We ran TASK on In_P near the Al2O3/InP(001) interface with In termination of the InP (1.1 Å into the InP from interface 2, the lower cation-terminated (001) face of InP against Al2O3, at a site bonded to 4 In) (remark: one site in one model; includes a wider rearrangement of the stack; the same calculation in HSE06 missed its lab check) and found that its Fermi level position above the InP VBM where the stable charge state changes between +2 and 0 is 0.71 eV, its Fermi level position above the InP VBM where the stable charge state changes between 0 and -1 is 1.00 eV and its Fermi level position above the InP VBM where the stable charge state changes between -1 and -2 is 1.51 eV.